Computed values

With r2SCAN meta-GGA, we obtain for YRhGe (Pnma) an average volume of yttrium atoms by Bader partitioning of 15.0 Å^3, an average volume of rhodium atoms by Bader partitioning of 21.7 Å^3 and an average volume of germanium atoms by Bader partitioning of 19.5 Å^3.

Calculations on CsNaSiS3 (P-1) with r²SCAN+rVV10 yield an average volume of cesium atoms by Bader partitioning of 38.1 Å^3, an average volume of sodium atoms by Bader partitioning of 10.0 Å^3, an average volume of silicon atoms by Bader partitioning of 5.9 Å^3 and an average volume of sulfur atoms by Bader partitioning of 36.6 Å^3.